Simulation summary

formula & space group & system & theory & result & measured \\
\hline
trigonal Ta$_3$C$_2$S$_2$ & P-3m1 & no spin & PBE & density 9.05 g/cc; E$_{coh}$ per atom 7.42 eV per atom; DOS at the Fermi level 0.40 per eV per atom & - \\
orthorhombic ZnWTeO$_6$ & P2$_1$2$_1$2 & - & r2SCAN & density 6.62 g/cc; energy above the lowest-energy combination of other phases 46 meV/atom; E$_{coh}$ per atom 4.93 eV per atom & - \\
cubic Mg$_2$PdSb (magnesium palladium antimonide) & Fm-3m & - & r2SCAN+rVV10 & density 6.01 g/cc; energy above the lowest-energy combination of other phases 247 meV/atom; E$_{coh}$ per atom 3.07 eV per atom; DOS at the Fermi level 0.34 per eV per atom & - \\
monoclinic Li$_3$BO$_3$ & P2/c & - & r2SCAN+rVV10 & density 2.27 g/cc; energy above the lowest-energy combination of other phases 42 meV/atom; E$_{coh}$ per atom 5.22 eV per atom & - \\
monoclinic LiAuO$_2$ (lithium gold oxide) & C2/m & - & r2SCAN & density 8.69 g/cc; E$_{coh}$ per atom 3.61 eV per atom & - \\
LiAg2VO4 & Pmn21 & - & r2SCAN+rVV10 & density 5.43 g/cc; energy above the lowest-energy combination of other phases 26 meV/atom; E$_{coh}$ per atom 4.72 eV per atom & - \\
rhombohedral Sr$_5$Fe$_6$O$_{18}$ (strontium iron oxide) & R3m & - & r2SCAN & density 5.13 g/cc; energy above the lowest-energy combination of other phases 54 meV/atom; E$_{coh}$ per atom 5.11 eV per atom & - \\
La2AuTl & P4/mmm & - & r2SCAN & density 9.71 g/cc; E$_{coh}$ per atom 4.02 eV per atom; DOS at the Fermi level 0.955 per eV per atom & - \\
orthorhombic CrTaO$_4$ (chromium tantalum oxide) & Cmmm & - & r2SCAN+U & density 7.57 g/cc; energy above the lowest-energy combination of other phases 24 meV/atom & - \\
tetragonal Fe$_4$B$_6$O$_{13}$ & I-42m & - & r2SCAN+U & density 3.85 g/cc; energy above the lowest-energy combination of other phases -21 meV/atom & - \\
orthorhombic Mn$_3$SiC & Cmcm & - & r2SCAN & density 6.24 g/cc; energy above the lowest-energy combination of other phases -1 meV/atom; E$_{coh}$ per atom 4.63 eV per atom; DOS at the Fermi level 0.35 per eV per atom & - \\
orthorhombic BaAu$_2$SnS$_4$ (barium gold tin sulfide) & C222$_1$ & - & r2SCAN+rVV10 & density 6.40 g/cc; energy above the lowest-energy combination of other phases -12 meV/atom; E$_{coh}$ per atom 4.09 eV per atom & density 6.34 g/cm³ (orthorhombic, calculated from lattice parameters) \\